DFT results

r2SCAN run on monoclinic zinc titanium nitride in No. 14, no spin finished: formation energy from the elements = -1.05 eV/atom
r2SCAN run on Co3Ni4Cu in R-3m finished: B0 = 210 GPa